First-principles data

Crystal, Case, Method, Remark, Result
"H-terminated Si(100)-(2×1), one H per dimer atom", "etch step (*Si)2(*SiH)SiH + HF(g) + NH3(g) → (*Si)2(*SiH)SiF + H2(g) + NH3(g) (HF replacing H, with NH3 as the proton's relay), simulation cell with a 1.18 nm² cross-section parallel to the surface", ωB97M-V//r2SCAN+rVV10 with a CCSD(T) cluster correction, r2SCAN+rVV10 missed its lab check on barriers; a barrierless path may exist; a higher saddle may lie on the way; the saddle covers only a later part of the step, forward activation barrier starting from the adsorbed reactant 0.85 eV; apparent activation barrier relative to the separated reactants 0.03 eV
"amorphous SiO2 with 4.1 OH per nm², carrying the product of O-H* + Mo(NMe2)4 → O-Mo(NMe2)3* + HNMe2", "reaction Mo(NMe2)3* + H2 → MoH(NMe2)2* + HNMe2, 1.45 nm² cell", r2SCAN+rVV10, not checked against measurements; a structure isn't fully relaxed; one patch of a glass that a learned potential made; the adsorbed molecule has a nearly broken bond; the slab has a lower form, "E_TS − E_IS, with the adsorbed state as initial state (IS) 1.02 eV"
amorphous Si3N4 with 4.3 F and 4.3 NH per nm², "reaction Ru(tmm)(CO)3 → RuC7H6O3* (in which the surface's Si-N bond parts; Ru(tmm)(CO)3 = tricarbonyl(trimethylenemethane)ruthenium), 1.16 nm² cell", rev-vdW-DF2//r2SCAN+rVV10, r2SCAN+rVV10 missed its lab check on barriers; its edge-sharing tetrahedra may be unusually reactive; one patch of a glass that a learned potential made; the slab has a lower form, "E_TS − E_IS, with the adsorbed state as initial state (IS) 1.90 eV; ΔE_TS (vs. separated reactants) 1.30 eV"
"otherwise adsorbate-free Si0.5Ge0.5(001) 2×1 surface, epitaxially strained to Si (−2.0%)", "reaction BH2* → BH* + H* (decomposition of an adsorbed fragment; the group's H moves to a surface Si atom that is three or more bonds from its site, and its B atom bonds to a surface Si atom that is two bonds from its site) at the two atoms of one dimer (Si-BH2 and Si-H), cell cross-section 2.36 nm² parallel to the surface", rev-vdW-DF2//r2SCAN+rVV10, "r2SCAN+rVV10 missed its lab check on barriers; a state with two lone dangling bonds may have a lower, spin-polarized form; one random arrangement of the alloy; the surface rearranged as it relaxed", activation energy 2.07 eV; backward reaction barrier 2.03 eV
clean (110)-oriented GaAs surface, "reaction Zn (adatom) + Ga (top layer) → Zn (top layer) + Ga (adatom) (an adatom's exchange into the top layer), cell cross-section 1.35 nm² parallel to the surface", HSE06-D3(BJ)//r2SCAN+rVV10, not checked against measurements, activation energy 1.17 eV; backward reaction barrier 1.02 eV
bare molybdenum(110), "reaction AlMe3 → AlMe2* + Me* (AlMe3 = trimethylaluminium), cell footprint 1.12 nm²", r2SCAN+rVV10, "this method missed its lab check on barriers; a lower path may exist; a lower, reacted state exists", "E_TS − E_IS, with the adsorbed state as initial state (IS) 0.10 eV"
amorphous phase of Al2O3, "reaction Al-O + H2O → Al-OH + H-O of one molecule with one Al-O bond, at a typical 1.95 Å bond making Al–O–Al angles of 98° and 121°, target Al bonded to 5 O, leaving O to 3 Al", rev-vdW-DF2 on r2SCAN+rVV10 geometries, "barely checked against measurements; a learned potential made the glass; other bonds change too; probably about 0.2 eV too low, to judge by coupled cluster on molecules; the search is unsure in glasses with a metal; includes the molecule's move from another atom, where it may react more easily", activation energy relative to the molecule's lowest-energy state next to the bond 2.33 eV
otherwise H-covered Ge(110), "reaction CH3* + H* → CH4(g) (recombinative desorption) at two bonded surface atoms (Ge-CH3 and Ge-H), 1.36 nm² cell", HSE06-D3(BJ)//r2SCAN+rVV10, r2SCAN+rVV10 missed its lab check on barriers; a higher saddle may lie on the way; the surface rearranged as it relaxed, activation energy 2.61 eV; reverse barrier from the adsorbed products 1.80 eV
"clean, unfunctionalized surface of amorphous HfO2", "reaction Hf(NMe2)4 → Hf(NMe2)3* + NMe2* (Hf(NMe2)4 = tetrakis(dimethylamido)hafnium), cell footprint 1.19 nm²", HSE06-D3(BJ)//r2SCAN+rVV10, r2SCAN+rVV10 missed its lab check on barriers; one patch of a glass that a learned potential made; other bonds change too; the adsorbed molecule has a nearly broken bond, "E_TS − E_IS, with the adsorbed state as initial state (IS) 0.40 eV"
otherwise H-covered 4H-SiC(000-1) with bilayer steps, "reaction C3H8(g) → CH(CH3)2* + H* (dissociative adsorption; CH(CH3)2 goes to the Si atom and H to the C atom) at an atom of a step's edge and the lower terrace's nearest (bare Si and bare C), 2.62 nm² cell", r2SCAN+rVV10, this method missed its lab check on barriers, "surface reaction barrier from the adsorbed reactant, E_act 0.69 eV; relative energy of the transition state (zero = separated reactants) 0.36 eV; backward reaction barrier 2.92 eV; overall kinetic barrier (largest cumulative energy climb between any state and a later one) 0.69 eV"